[r2SCAN+U+rVV10, with HSE06's ε∞] CuAlF5 (C2/c): static relative permittivity = 5.6